Relaxed structures from a DFT study of Ru substituting for Al at the coincidence interface of NiAl(110) with Ta-terminated WC-type TaN(0001)

They can include metastable forms and reference structures, such as a clean host or a free molecule. Learned potentials proposed many of the starting structures, and made any amorphous part.

A slab (Al77N60Ni78RuTa80), relaxed in r2SCAN with the first 66 atoms held:
296
Lattice="-8.5906 8.0993 0 -5.7271 -12.149 0 0 0 34.22" pbc="T T F"
N -5.776 -12.077 13.678
N -7.926 -10.06 13.691
N -5.057 -9.253 13.666
N -7.192 -7.238 13.715
N -4.347 -6.405 13.658
N -9.377 -5.212 13.719
N -6.496 -4.389 13.7
N -3.619 -3.574 13.664
N -11.529 -3.186 13.681
N -8.662 -2.391 13.712
N -5.774 -1.571 13.706
N -2.891 -0.736 13.701
N -10.801 -0.348 13.687
N -7.946 0.446 13.712
N -5.075 1.257 13.721
N -10.095 2.502 13.665
N -7.24 3.281 13.685
N -4.354 4.089 13.689
N -9.35 5.323 13.689
N -6.504 6.116 13.692
Ta -6.258 -10.439 15.127
Ta -10.57 -6.49 15.116
Ta -4.807 -4.744 15.087
Ta -12.706 -4.4 15.136
Ta -1.972 -3.976 15.134
Ta -4.045 -1.955 15.143
Ta -12.017 -1.556 15.139
Ta -1.183 -1.141 15.142
Ta -11.3 1.288 15.13
Ta -8.502 2.066 15.136
Ta -8.389 -8.433 15.154
Ta -5.473 -7.631 15.151
Ta -7.681 -5.612 15.211
Ta -9.924 -3.611 15.167
Ta -6.971 -2.798 15.161
Ta -9.159 -0.771 15.153
Ta -6.274 0.002 15.209
Ta -3.388 0.92 15.209
Ta -5.632 2.887 15.154
Ta -7.689 4.861 15.161
Ni -6.776 -7.657 17.292
Ni -6.16 -3.87 17.343
Ni -3.618 -3.742 17.341
Ni -8.66 -3.427 17.311
Ni -9.226 4.608 17.335
Al -5 -9.488 17.447
Ni -9.249 -7.402 17.401
Al -4.876 -5.99 17.439
Ni -12.14 -3.371 17.392
Ni -11.786 0.283 17.415
Ni -0.622 0.339 17.368
Ni -8.971 0.642 17.386
Ni -6.026 4.74 17.429
Al -7.783 -9.829 17.483
Al -10.506 -5.218 17.467
Al -10.401 -1.681 17.462
Al -2.237 -1.731 17.526
Al -7.613 -1.33 17.498
Al -10.517 2.52 17.458
Al -7.501 2.811 17.491
Al -7.726 6.531 17.461
Al -5.051 -1.598 17.575
Ni -3.52 0.257 17.595
Ni -6.215 0.777 17.558
Al -4.656 2.576 17.6
Al -7.745 -5.571 17.841
Ta -6.258 -10.475 6.503
Ta -8.406 -8.45 6.508
Ta -5.543 -7.64 6.502
Ta -10.552 -6.427 6.508
Ta -7.69 -5.615 6.509
Ta -4.827 -4.804 6.502
Ta -12.7 -4.401 6.503
Ta -1.962 -3.995 6.5
Ta -9.836 -3.592 6.508
Ta -6.974 -2.78 6.509
Ta -4.111 -1.969 6.506
Ta -11.984 -1.566 6.502
Ta -1.247 -1.16 6.503
Ta -9.12 -0.757 6.507
Ta -6.257 0.054 6.511
Ta -3.395 0.864 6.509
Ta -11.268 1.269 6.5
Ta -8.404 2.077 6.505
Ta -5.541 2.887 6.509
Ta -7.688 4.913 6.504
N -5.781 -12.094 7.971
N -7.931 -10.069 7.976
N -5.066 -9.259 7.97
N -7.215 -7.234 7.976
N -4.35 -6.424 7.968
N -12.223 -6.021 7.973
N -9.361 -5.211 7.978
N -6.5 -4.399 7.976
N -3.634 -3.587 7.97
N -11.507 -3.186 7.973
N -8.645 -2.376 7.978
N -5.783 -1.565 7.979
N -2.918 -0.753 7.975
N -10.791 -0.351 7.971
N -7.928 0.458 7.977
N -5.066 1.268 7.98
N -10.075 2.485 7.969
N -7.212 3.293 7.975
N -4.35 4.103 7.978
N -9.36 5.32 7.97
Ta -6.262 -10.47 9.376
Ta -8.41 -8.447 9.384
Ta -5.546 -7.635 9.376
Ta -10.557 -6.424 9.383
Ta -7.695 -5.612 9.387
Ta -4.831 -4.8 9.374
Ta -12.704 -4.398 9.377
Ta -1.965 -3.99 9.372
Ta -9.841 -3.589 9.384
Ta -6.978 -2.778 9.386
Ta -4.114 -1.965 9.381
Ta -11.988 -1.563 9.375
Ta -1.25 -1.155 9.378
Ta -9.125 -0.754 9.383
Ta -6.262 0.056 9.389
Ta -3.398 0.868 9.387
Ta -11.272 1.273 9.372
Ta -8.409 2.08 9.379
Ta -5.546 2.889 9.386
Ta -7.693 4.916 9.378
N -5.781 -12.09 10.821
N -7.933 -10.067 10.83
N -5.067 -9.255 10.82
N -7.216 -7.228 10.833
N -4.351 -6.42 10.815
N -9.36 -5.211 10.836
N -6.505 -4.399 10.831
N -3.634 -3.581 10.818
N -11.509 -3.185 10.825
N -8.648 -2.376 10.834
N -5.784 -1.563 10.836
N -2.918 -0.748 10.831
N -10.793 -0.349 10.823
N -7.93 0.457 10.834
N -5.067 1.267 10.839
N -10.078 2.487 10.818
N -7.216 3.291 10.829
N -4.353 4.099 10.832
N -9.36 5.325 10.822
N -6.499 6.127 10.825
Ta -4.83 -4.795 12.249
Ta -6.259 -10.466 12.259
Ta -8.408 -8.447 12.274
Ta -5.544 -7.629 12.261
Ta -10.557 -6.429 12.267
Ta -7.693 -5.613 12.292
Ta -12.704 -4.401 12.261
Ta -1.963 -3.984 12.253
Ta -9.843 -3.593 12.277
Ta -6.981 -2.778 12.279
Ta -4.109 -1.957 12.27
Ta -11.988 -1.561 12.26
Ta -1.245 -1.15 12.267
Ta -9.127 -0.759 12.274
Ta -6.261 0.051 12.289
Ta -3.397 0.869 12.286
Ta -11.273 1.277 12.254
Ta -8.413 2.075 12.266
Ta -5.548 2.88 12.277
Ta -7.694 4.914 12.266
Ni -3.439 -5.666 19.431
Ni -11.952 -5.51 19.448
Al -13.471 -3.557 19.437
Ni -11.999 -1.538 19.418
Ni -6.356 -9.677 19.487
Al -4.877 -7.679 19.479
Al -10.54 -7.569 19.538
Al -4.857 -3.608 19.507
Al -2.031 -3.604 19.465
Al -10.517 -3.488 19.477
Ni -9.026 -1.498 19.507
Al -2.012 0.427 19.52
Al -10.504 0.486 19.453
Al -7.666 0.562 19.535
Ni -9.088 2.553 19.455
Al -7.673 4.611 19.458
Ni -9.187 6.55 19.46
Al -7.748 -7.633 19.558
Ni -9.198 -5.553 19.65
Ni -6.207 -5.622 19.618
Al -7.637 -3.533 19.559
Ni -3.511 -1.57 19.593
Ni -6.279 -1.498 19.622
Al -4.858 0.505 19.605
Ni -3.385 2.482 19.61
Ni -6.212 2.577 19.576
Al -4.84 -9.623 21.49
Ni -6.261 -7.58 21.546
Ni -9.148 -3.571 21.535
Ni -12.019 -3.534 21.454
Ni -3.418 -3.521 21.542
Al -10.57 -1.529 21.49
Al -1.961 -1.535 21.534
Ni -11.983 0.486 21.473
Ni -9.149 0.503 21.523
Ni -0.533 0.492 21.503
Al -10.572 2.529 21.488
Al -7.715 2.529 21.54
Ni -9.131 4.545 21.458
Ni -6.275 4.518 21.527
Al -7.702 6.57 21.486
Al -7.686 -9.625 21.579
Ni -9.142 -7.589 21.591
Al -10.616 -5.572 21.575
Al -7.696 -5.576 21.585
Al -4.796 -5.576 21.568
Ni -6.244 -3.57 21.598
Al -7.721 -1.529 21.58
Al -4.856 -1.521 21.624
Ni -6.274 0.515 21.621
Ni -3.407 0.49 21.614
Al -4.827 2.514 21.605
Al -4.812 -7.574 23.542
Al -10.602 -3.562 23.533
Al -13.411 -3.544 23.524
Al -1.937 -3.541 23.533
Ni -11.994 -1.516 23.538
Al -10.592 0.514 23.536
Al -7.711 4.53 23.538
Ni -6.223 -9.599 23.562
Al -7.686 -7.593 23.581
Ni -12.034 -5.599 23.564
Ni -9.166 -5.593 23.591
Ni -6.245 -5.545 23.599
Ni -3.395 -5.526 23.568
Al -7.745 -3.561 23.568
Ni -9.196 -1.533 23.563
Ni -6.348 -1.535 23.587
Ni -3.317 -1.503 23.572
Al -7.754 0.493 23.571
Al -1.918 0.52 23.564
Ni -9.156 2.517 23.555
Ni -6.286 2.487 23.591
Ni -3.399 2.52 23.604
Al -4.862 4.529 23.578
Ni -9.089 6.582 23.555
Al -4.823 -3.468 23.664
Al -4.838 0.432 23.684
Ni -6.207 -11.633 25.573
Al -7.658 -9.6 25.6
Al -4.816 -9.603 25.582
Ni -9.146 -7.606 25.574
Ni -6.232 -7.574 25.568
Al -10.598 -5.597 25.591
Al -7.725 -5.582 25.605
Al -4.821 -5.54 25.599
Ni -12.008 -3.55 25.558
Ni -9.203 -3.567 25.565
Ni -6.371 -3.561 25.585
Ni -3.289 -3.542 25.586
Al -10.596 -1.526 25.589
Al -7.754 -1.536 25.582
Al -1.931 -1.512 25.58
Ni -11.991 0.518 25.57
Ni -9.192 0.501 25.58
Ni -6.398 0.504 25.597
Ni -3.277 0.527 25.59
Al -10.559 2.534 25.596
Al -7.732 2.518 25.6
Al -4.843 2.5 25.605
Ni -9.104 4.547 25.57
Ni -6.295 4.521 25.574
Al -7.691 6.567 25.596
Ru -4.834 -1.511 25.663
Ni -6.219 -9.601 27.518
Ni -11.997 -5.592 27.526
Ni -9.183 -5.595 27.513
Ni -6.273 -5.547 27.5
Ni -3.396 -5.536 27.518
Ni -12.009 -1.512 27.522
Ni -9.196 -1.526 27.521
Ni -6.447 -1.529 27.515
Ni -3.228 -1.509 27.523
Ni -9.146 2.524 27.533
Ni -6.289 2.491 27.511
Ni -3.383 2.511 27.499
Ni -9.082 6.578 27.529
Al -4.837 -3.472 27.56
Al -4.833 0.437 27.556
Al -7.693 -7.594 27.679
Al -4.834 -7.56 27.702
Al -10.596 -3.555 27.7
Al -7.768 -3.565 27.711
Al -13.402 -3.548 27.706
Al -1.925 -3.545 27.735
Al -10.599 0.514 27.709
Al -7.761 0.5 27.735
Al -1.907 0.525 27.723
Al -7.687 4.533 27.706
Al -4.844 4.513 27.693

A slab (Al77N60Ni78RuTa80), relaxed in r2SCAN with the first 66 atoms held:
296
Lattice="-8.5906 8.0993 0 -5.7271 -12.149 0 0 0 34.22" pbc="T T F"
N -5.776 -12.077 13.678
N -7.926 -10.06 13.691
N -5.057 -9.253 13.666
N -7.192 -7.238 13.715
N -4.347 -6.405 13.658
N -9.377 -5.212 13.719
N -6.496 -4.389 13.7
N -3.619 -3.574 13.664
N -11.529 -3.186 13.681
N -8.662 -2.391 13.712
N -5.774 -1.571 13.706
N -2.891 -0.736 13.701
N -10.801 -0.348 13.687
N -7.946 0.446 13.712
N -5.075 1.257 13.721
N -10.095 2.502 13.665
N -7.24 3.281 13.685
N -4.354 4.089 13.689
N -9.35 5.323 13.689
N -6.504 6.116 13.692
Ta -6.258 -10.439 15.127
Ta -10.57 -6.49 15.116
Ta -4.807 -4.744 15.087
Ta -12.706 -4.4 15.136
Ta -1.972 -3.976 15.134
Ta -4.045 -1.955 15.143
Ta -12.017 -1.556 15.139
Ta -1.183 -1.141 15.142
Ta -11.3 1.288 15.13
Ta -8.502 2.066 15.136
Ta -8.389 -8.433 15.154
Ta -5.473 -7.631 15.151
Ta -7.681 -5.612 15.211
Ta -9.924 -3.611 15.167
Ta -6.971 -2.798 15.161
Ta -9.159 -0.771 15.153
Ta -6.274 0.002 15.209
Ta -3.388 0.92 15.209
Ta -5.632 2.887 15.154
Ta -7.689 4.861 15.161
Ni -6.776 -7.657 17.292
Ni -6.16 -3.87 17.343
Ni -3.618 -3.742 17.341
Ni -8.66 -3.427 17.311
Ni -9.226 4.608 17.335
Al -5 -9.488 17.447
Ni -9.249 -7.402 17.401
Al -4.876 -5.99 17.439
Ni -12.14 -3.371 17.392
Ni -11.786 0.283 17.415
Ni -0.622 0.339 17.368
Ni -8.971 0.642 17.386
Ni -6.026 4.74 17.429
Al -7.783 -9.829 17.483
Al -10.506 -5.218 17.467
Al -10.401 -1.681 17.462
Al -2.237 -1.731 17.526
Al -7.613 -1.33 17.498
Al -10.517 2.52 17.458
Al -7.501 2.811 17.491
Al -7.726 6.531 17.461
Al -5.051 -1.598 17.575
Ni -3.52 0.257 17.595
Ni -6.215 0.777 17.558
Al -4.656 2.576 17.6
Al -7.745 -5.571 17.841
Ta -6.258 -10.475 6.503
Ta -8.406 -8.45 6.508
Ta -5.543 -7.64 6.502
Ta -10.552 -6.427 6.508
Ta -7.691 -5.615 6.509
Ta -4.827 -4.804 6.502
Ta -12.7 -4.401 6.503
Ta -1.962 -3.995 6.5
Ta -9.836 -3.592 6.508
Ta -6.974 -2.78 6.509
Ta -4.111 -1.969 6.506
Ta -11.984 -1.566 6.502
Ta -1.247 -1.16 6.503
Ta -9.12 -0.757 6.507
Ta -6.257 0.054 6.511
Ta -3.395 0.864 6.509
Ta -11.268 1.269 6.5
Ta -8.404 2.077 6.505
Ta -5.541 2.887 6.509
Ta -7.688 4.913 6.504
N -5.781 -12.094 7.971
N -7.931 -10.069 7.976
N -5.065 -9.259 7.97
N -7.215 -7.233 7.976
N -4.35 -6.424 7.968
N -12.223 -6.021 7.973
N -9.361 -5.211 7.978
N -6.5 -4.399 7.976
N -3.634 -3.587 7.97
N -11.507 -3.186 7.973
N -8.645 -2.376 7.978
N -5.783 -1.565 7.979
N -2.918 -0.753 7.975
N -10.791 -0.351 7.971
N -7.928 0.458 7.977
N -5.066 1.268 7.98
N -10.075 2.485 7.969
N -7.212 3.293 7.975
N -4.35 4.103 7.978
N -9.36 5.321 7.97
Ta -6.262 -10.47 9.376
Ta -8.41 -8.447 9.384
Ta -5.546 -7.635 9.376
Ta -10.557 -6.424 9.383
Ta -7.695 -5.612 9.387
Ta -4.831 -4.8 9.374
Ta -12.704 -4.398 9.377
Ta -1.966 -3.99 9.373
Ta -9.841 -3.589 9.384
Ta -6.978 -2.777 9.386
Ta -4.114 -1.965 9.381
Ta -11.988 -1.563 9.376
Ta -1.249 -1.155 9.378
Ta -9.125 -0.754 9.383
Ta -6.262 0.056 9.39
Ta -3.398 0.868 9.387
Ta -11.272 1.273 9.372
Ta -8.409 2.08 9.379
Ta -5.546 2.889 9.386
Ta -7.693 4.916 9.378
N -5.781 -12.09 10.821
N -7.933 -10.067 10.83
N -5.067 -9.255 10.82
N -7.217 -7.228 10.834
N -4.351 -6.42 10.815
N -9.36 -5.211 10.836
N -6.505 -4.399 10.831
N -3.634 -3.581 10.819
N -11.509 -3.185 10.825
N -8.648 -2.376 10.834
N -5.784 -1.563 10.836
N -2.918 -0.748 10.831
N -10.793 -0.349 10.823
N -7.93 0.457 10.834
N -5.067 1.267 10.839
N -10.078 2.487 10.818
N -7.216 3.291 10.829
N -4.353 4.099 10.832
N -9.36 5.325 10.822
N -6.499 6.127 10.825
Ta -4.83 -4.795 12.249
Ta -6.259 -10.466 12.259
Ta -8.408 -8.447 12.274
Ta -5.544 -7.629 12.261
Ta -10.557 -6.429 12.267
Ta -7.694 -5.613 12.292
Ta -12.704 -4.4 12.261
Ta -1.963 -3.984 12.253
Ta -9.842 -3.593 12.277
Ta -6.981 -2.778 12.279
Ta -4.109 -1.957 12.27
Ta -11.988 -1.561 12.26
Ta -1.246 -1.15 12.267
Ta -9.127 -0.759 12.274
Ta -6.261 0.051 12.289
Ta -3.397 0.869 12.286
Ta -11.273 1.277 12.254
Ta -8.413 2.075 12.266
Ta -5.548 2.88 12.277
Ta -7.694 4.914 12.266
Ni -3.435 -5.664 19.432
Al -13.472 -3.558 19.45
Ni -11.998 -1.538 19.421
Ni -6.351 -9.678 19.497
Al -4.869 -7.68 19.484
Al -10.541 -7.567 19.535
Ni -11.956 -5.512 19.455
Al -4.853 -3.609 19.503
Al -2.028 -3.602 19.466
Al -10.517 -3.488 19.48
Al -7.64 -3.531 19.547
Ni -9.03 -1.497 19.505
Al -2.005 0.428 19.521
Al -10.505 0.485 19.458
Al -7.673 0.567 19.527
Ni -9.094 2.557 19.46
Al -7.681 4.612 19.466
Ni -9.187 6.549 19.458
Al -7.744 -7.635 19.556
Ni -9.199 -5.553 19.649
Ni -6.203 -5.627 19.611
Ni -3.506 -1.567 19.59
Ni -6.279 -1.494 19.619
Al -4.856 0.509 19.603
Ni -3.381 2.484 19.608
Ni -6.215 2.581 19.572
Al -4.837 -9.628 21.501
Ni -6.259 -7.596 21.546
Ni -9.134 -3.568 21.534
Ni -12.01 -3.53 21.463
Ni -3.408 -3.526 21.538
Al -10.559 -1.529 21.498
Al -1.974 -1.532 21.546
Ni -11.974 0.48 21.485
Ni -9.142 0.509 21.533
Ni -0.548 0.493 21.535
Al -10.571 2.533 21.499
Al -7.723 2.543 21.538
Ni -6.272 4.529 21.523
Ni -9.151 4.554 21.485
Al -7.701 6.577 21.492
Al -7.686 -9.635 21.586
Ni -9.139 -7.59 21.585
Al -10.608 -5.567 21.575
Al -7.693 -5.581 21.577
Al -4.795 -5.589 21.563
Ni -6.256 -3.571 21.565
Al -7.715 -1.524 21.579
Al -4.864 -1.52 21.603
Ni -6.297 0.525 21.593
Ni -3.392 0.492 21.607
Al -4.828 2.525 21.594
Al -10.58 -3.554 23.537
Al -13.398 -3.544 23.532
Ni -11.985 -1.517 23.549
Al -10.574 0.509 23.543
Al -7.708 4.547 23.537
Ni -9.079 6.588 23.53
Ni -6.243 -9.625 23.576
Al -7.688 -7.604 23.577
Al -4.815 -7.59 23.55
Ni -12.003 -5.592 23.576
Ni -9.152 -5.587 23.587
Ni -6.262 -5.57 23.593
Ni -3.38 -5.544 23.572
Al -7.718 -3.556 23.566
Al -4.844 -3.547 23.574
Al -1.966 -3.484 23.613
Ni -9.156 -1.531 23.568
Ni -6.304 -1.527 23.603
Ni -3.435 -1.508 23.573
Al -7.737 0.504 23.578
Al -4.862 0.508 23.589
Al -1.954 0.454 23.648
Ni -9.164 2.538 23.562
Ni -6.301 2.517 23.582
Ni -3.388 2.519 23.598
Al -4.85 4.535 23.577
Ni -6.165 -11.606 25.581
Al -7.685 -9.623 25.602
Al -4.806 -9.605 25.595
Ni -9.136 -7.606 25.576
Ni -6.251 -7.592 25.571
Al -10.573 -5.585 25.598
Al -7.711 -5.582 25.598
Al -4.838 -5.57 25.603
Ni -9.155 -3.558 25.559
Ni -6.301 -3.551 25.577
Ni -3.464 -3.555 25.586
Ni -11.974 -3.547 25.567
Al -10.567 -1.521 25.587
Al -7.73 -1.528 25.605
Al -4.846 -1.52 25.592
Ni -11.982 0.508 25.572
Ni -9.156 0.506 25.582
Ni -6.313 0.502 25.587
Ni -3.482 0.527 25.593
Al -10.568 2.54 25.598
Al -7.716 2.52 25.602
Al -4.855 2.527 25.606
Ni -9.066 4.527 25.578
Ni -6.272 4.538 25.578
Al -7.711 6.576 25.577
Ru -1.955 -1.509 25.656
Ni -6.243 -9.628 27.509
Ni -11.976 -5.578 27.519
Ni -9.135 -5.587 27.515
Ni -6.293 -5.58 27.515
Ni -3.409 -5.553 27.517
Ni -11.965 -1.51 27.52
Ni -9.155 -1.517 27.522
Ni -6.312 -1.523 27.521
Ni -3.546 -1.52 27.533
Ni -9.142 2.546 27.523
Ni -6.285 2.525 27.525
Ni -3.407 2.508 27.511
Ni -8.978 6.586 27.548
Al -1.972 -3.484 27.589
Al -1.96 0.454 27.575
Al -7.695 -7.618 27.694
Al -4.832 -7.59 27.695
Al -10.553 -3.555 27.698
Al -7.729 -3.55 27.693
Al -4.879 -3.555 27.716
Al -13.378 -3.529 27.726
Al -10.573 0.525 27.71
Al -7.731 0.508 27.706
Al -4.88 0.51 27.728
Al -7.675 4.543 27.734
Al -4.826 4.538 27.694

A slab (Al77N60Ni78RuTa80), relaxed in r2SCAN with the first 66 atoms held:
296
Lattice="-8.5906 8.0993 0 -5.7271 -12.149 0 0 0 34.22" pbc="T T F"
N -5.776 -12.077 13.678
N -7.926 -10.06 13.691
N -5.057 -9.253 13.666
N -7.192 -7.238 13.715
N -4.347 -6.405 13.658
N -9.377 -5.212 13.719
N -6.496 -4.389 13.7
N -3.619 -3.574 13.664
N -11.529 -3.186 13.681
N -8.662 -2.391 13.712
N -5.774 -1.571 13.706
N -2.891 -0.736 13.701
N -10.801 -0.348 13.687
N -7.946 0.446 13.712
N -5.075 1.257 13.721
N -10.095 2.502 13.665
N -7.24 3.281 13.685
N -4.354 4.089 13.689
N -9.35 5.323 13.689
N -6.504 6.116 13.692
Ta -6.258 -10.439 15.127
Ta -10.57 -6.49 15.116
Ta -4.807 -4.744 15.087
Ta -12.706 -4.4 15.136
Ta -1.972 -3.976 15.134
Ta -4.045 -1.955 15.143
Ta -12.017 -1.556 15.139
Ta -1.183 -1.141 15.142
Ta -11.3 1.288 15.13
Ta -8.502 2.066 15.136
Ta -8.389 -8.433 15.154
Ta -5.473 -7.631 15.151
Ta -7.681 -5.612 15.211
Ta -9.924 -3.611 15.167
Ta -6.971 -2.798 15.161
Ta -9.159 -0.771 15.153
Ta -6.274 0.002 15.209
Ta -3.388 0.92 15.209
Ta -5.632 2.887 15.154
Ta -7.689 4.861 15.161
Ni -6.776 -7.657 17.292
Ni -6.16 -3.87 17.343
Ni -3.618 -3.742 17.341
Ni -8.66 -3.427 17.311
Ni -9.226 4.608 17.335
Al -5 -9.488 17.447
Ni -9.249 -7.402 17.401
Al -4.876 -5.99 17.439
Ni -12.14 -3.371 17.392
Ni -11.786 0.283 17.415
Ni -0.622 0.339 17.368
Ni -8.971 0.642 17.386
Ni -6.026 4.74 17.429
Al -7.783 -9.829 17.483
Al -10.506 -5.218 17.467
Al -10.401 -1.681 17.462
Al -2.237 -1.731 17.526
Al -7.613 -1.33 17.498
Al -10.517 2.52 17.458
Al -7.501 2.811 17.491
Al -7.726 6.531 17.461
Al -5.051 -1.598 17.575
Ni -3.52 0.257 17.595
Ni -6.215 0.777 17.558
Al -4.656 2.576 17.6
Al -7.745 -5.571 17.841
Ta -6.258 -10.475 6.503
Ta -8.406 -8.45 6.508
Ta -5.543 -7.64 6.502
Ta -10.552 -6.427 6.508
Ta -7.691 -5.615 6.509
Ta -4.827 -4.804 6.502
Ta -12.7 -4.401 6.503
Ta -1.962 -3.995 6.5
Ta -9.836 -3.592 6.508
Ta -6.974 -2.78 6.509
Ta -4.111 -1.969 6.506
Ta -11.984 -1.567 6.502
Ta -1.247 -1.16 6.503
Ta -9.12 -0.757 6.507
Ta -6.257 0.054 6.511
Ta -3.395 0.864 6.509
Ta -11.268 1.269 6.5
Ta -8.404 2.077 6.505
Ta -5.541 2.887 6.509
Ta -7.688 4.913 6.504
N -5.781 -12.094 7.971
N -7.931 -10.069 7.976
N -5.066 -9.259 7.97
N -7.215 -7.234 7.976
N -4.35 -6.424 7.968
N -12.224 -6.021 7.973
N -9.361 -5.211 7.978
N -6.5 -4.399 7.976
N -3.634 -3.587 7.97
N -11.507 -3.186 7.973
N -8.645 -2.376 7.978
N -5.783 -1.565 7.979
N -2.918 -0.753 7.975
N -10.791 -0.351 7.971
N -7.928 0.458 7.977
N -5.066 1.268 7.98
N -10.076 2.485 7.969
N -7.212 3.293 7.975
N -4.35 4.103 7.978
N -9.36 5.32 7.97
Ta -6.262 -10.47 9.376
Ta -8.41 -8.447 9.384
Ta -5.546 -7.635 9.376
Ta -10.557 -6.424 9.383
Ta -7.695 -5.612 9.387
Ta -4.831 -4.8 9.374
Ta -12.704 -4.398 9.377
Ta -1.966 -3.99 9.372
Ta -9.841 -3.589 9.384
Ta -6.978 -2.778 9.386
Ta -4.114 -1.965 9.381
Ta -11.988 -1.563 9.375
Ta -1.25 -1.155 9.378
Ta -9.125 -0.754 9.383
Ta -6.262 0.056 9.389
Ta -3.398 0.868 9.387
Ta -11.272 1.273 9.372
Ta -8.409 2.08 9.379
Ta -5.546 2.889 9.386
Ta -7.693 4.916 9.378
N -5.781 -12.09 10.821
N -7.933 -10.067 10.83
N -5.067 -9.255 10.82
N -7.217 -7.228 10.833
N -4.351 -6.42 10.815
N -9.36 -5.211 10.836
N -6.505 -4.399 10.831
N -3.634 -3.581 10.818
N -11.509 -3.185 10.825
N -8.648 -2.376 10.834
N -5.784 -1.563 10.836
N -2.918 -0.748 10.831
N -10.793 -0.349 10.823
N -7.93 0.457 10.834
N -5.067 1.267 10.839
N -10.078 2.487 10.818
N -7.216 3.291 10.829
N -4.353 4.099 10.832
N -9.361 5.325 10.822
N -6.499 6.127 10.825
Ta -4.83 -4.795 12.249
Ta -6.259 -10.466 12.259
Ta -8.408 -8.447 12.274
Ta -5.544 -7.629 12.261
Ta -10.557 -6.429 12.268
Ta -7.693 -5.613 12.292
Ta -12.704 -4.401 12.261
Ta -1.963 -3.984 12.253
Ta -9.843 -3.593 12.277
Ta -6.981 -2.778 12.279
Ta -4.11 -1.957 12.27
Ta -11.988 -1.561 12.26
Ta -1.246 -1.15 12.267
Ta -9.127 -0.759 12.274
Ta -6.261 0.051 12.289
Ta -3.397 0.869 12.286
Ta -11.273 1.277 12.254
Ta -8.413 2.075 12.266
Ta -5.548 2.88 12.277
Ta -7.694 4.914 12.266
Ni -3.435 -5.673 19.431
Ni -11.949 -5.512 19.447
Al -13.469 -3.559 19.439
Ni -11.993 -1.538 19.42
Ni -6.357 -9.677 19.485
Al -4.871 -7.683 19.481
Al -10.543 -7.567 19.538
Al -4.858 -3.615 19.502
Al -2.027 -3.607 19.462
Al -10.51 -3.49 19.482
Ni -9.026 -1.499 19.513
Al -2.012 0.424 19.511
Al -10.499 0.481 19.46
Al -7.667 0.562 19.534
Ni -9.088 2.553 19.458
Al -7.676 4.611 19.461
Ni -9.188 6.548 19.456
Al -7.748 -7.635 19.556
Ni -6.209 -5.633 19.617
Al -7.641 -3.535 19.559
Ni -3.511 -1.573 19.591
Ni -6.281 -1.501 19.623
Al -4.859 0.505 19.602
Ni -3.384 2.485 19.603
Ni -6.214 2.581 19.575
Ni -9.196 -5.556 19.653
Ni -12.012 -3.536 21.449
Al -4.842 -9.634 21.487
Ni -6.262 -7.598 21.543
Ni -3.412 -3.532 21.525
Al -10.56 -1.536 21.504
Al -1.972 -1.542 21.541
Ni -11.976 0.466 21.482
Ni -9.131 0.495 21.539
Ni -0.549 0.483 21.494
Al -10.566 2.517 21.49
Al -7.714 2.531 21.543
Ni -9.138 4.549 21.471
Ni -6.277 4.529 21.532
Al -7.706 6.57 21.486
Al -7.689 -9.632 21.575
Ni -9.144 -7.585 21.586
Al -10.613 -5.568 21.58
Al -7.694 -5.579 21.587
Al -4.795 -5.594 21.562
Ni -9.139 -3.571 21.555
Ni -6.252 -3.576 21.586
Al -7.707 -1.535 21.595
Al -4.854 -1.527 21.616
Ni -6.28 0.515 21.611
Ni -3.396 0.482 21.597
Al -4.827 2.52 21.598
Al -4.821 -7.588 23.547
Al -13.422 -3.556 23.494
Al -10.601 -3.562 23.545
Al -1.957 -3.554 23.539
Ni -12.012 -1.518 23.547
Al -10.578 0.492 23.542
Al -7.717 4.525 23.545
Ni -6.234 -9.606 23.561
Al -7.688 -7.594 23.575
Ni -12.037 -5.612 23.57
Ni -9.156 -5.586 23.599
Ni -6.253 -5.557 23.601
Ni -3.381 -5.565 23.566
Al -7.722 -3.557 23.593
Al -4.817 -3.545 23.586
Ni -9.167 -1.544 23.588
Ni -6.277 -1.54 23.622
Ni -3.375 -1.517 23.607
Al -7.723 0.477 23.588
Al -4.824 0.492 23.613
Al -1.942 0.502 23.569
Ni -9.151 2.502 23.561
Ni -6.29 2.492 23.596
Ni -3.388 2.526 23.599
Al -4.858 4.53 23.579
Ni -9.108 6.562 23.559
Ni -6.218 -11.649 25.524
Ni -12.041 -3.557 25.518
Al -7.666 -9.616 25.598
Al -4.834 -9.627 25.602
Ni -9.136 -7.605 25.57
Ni -6.255 -7.575 25.564
Al -10.605 -5.598 25.598
Al -7.716 -5.567 25.606
Al -4.822 -5.559 25.596
Ni -9.194 -3.565 25.597
Ni -6.266 -3.549 25.588
Ni -3.372 -3.539 25.576
Al -10.604 -1.534 25.594
Al -7.729 -1.546 25.616
Al -4.82 -1.525 25.624
Al -1.928 -1.533 25.604
Ni -11.996 0.509 25.564
Ni -9.165 0.48 25.58
Ni -6.284 0.477 25.594
Ni -3.348 0.491 25.611
Al -10.564 2.519 25.59
Al -7.715 2.494 25.598
Al -4.826 2.498 25.608
Ni -9.129 4.522 25.561
Ni -6.285 4.505 25.571
Al -7.702 6.564 25.612
Ni -6.231 -9.558 27.532
Ni -12.033 -5.663 27.54
Ni -9.173 -5.571 27.505
Ni -3.397 -5.558 27.512
Ni -6.272 -5.545 27.505
Ni -9.184 -1.551 27.513
Ni -12.038 -1.467 27.536
Ni -6.278 -1.538 27.516
Ni -3.355 -1.517 27.517
Ni -9.142 2.487 27.514
Ni -6.268 2.477 27.511
Ni -3.369 2.498 27.506
Ni -9.088 6.498 27.547
Ru -13.424 -3.561 27.635
Al -7.706 -7.575 27.68
Al -4.841 -7.545 27.682
Al -10.712 -3.565 27.696
Al -7.732 -3.551 27.687
Al -1.959 -3.574 27.696
Al -4.824 -3.534 27.694
Al -10.581 0.506 27.696
Al -7.718 0.464 27.702
Al -4.815 0.478 27.69
Al -1.823 0.497 27.698
Al -7.701 4.475 27.686
Al -4.831 4.503 27.683
